LiAsBr4 (R-3m)
functional: PET-MAD-S 1.6+D3(BJ) (machine-learned potential)
V/N: 23.9 Å3/atom

AgRu (P-6m2)
functional: PBEsol
remark: without LO-TO splitting
highest phonon wavenumber at q = 0 (without LO–TO splitting): 216 cm⁻¹

Ga<sub>3</sub>Hf<sub>3</sub>Mo<sub>2</sub> (P6<sub>3</sub>/mcm)
functional: LDA
calculated band-gap energy: 0.00 eV

VNbS4 (Cmmm), at 4 GPa
functional: LDA
V/N: 17.4 Å3/atom